DFT results

Within r2SCAN+U, a (011)-oriented orthorhombic BaLa2NiO5 surface (Immm, No. 71) (top layer a half layer of Ba, then O, from the bulk band edges) is found to have an EA of 0.46 eV.